Computed values

Within r²SCAN, one excess K atom in hydrogenated a-SiN at 20 at.% H (q = +1, ensemble mean over amorphous models, lowest-energy site in each) (remark: this method missed its lab check; the glass is a bond-switching model; the guest binds to a flaw of the glass in some cells) is found to have a d_min(K–X), X = any neighbouring atom of 2.56 angstrom.

an K atom inserted into amorphous SrTiO₃ (q = +1, ensemble mean over amorphous models, lowest-energy site in each) was studied in r²SCAN (remark: this method missed its lab check; a learned potential made the glass), where its d_min(K–X), X = any neighbouring atom equals 2.55 angstrom.